Simulation summary

At the r2SCAN+rVV10 with HSE06 band edges level, 1L-SrFI/1L-phosphorene shows an electron barrier from the lower sheet into the upper of 2.03 eV.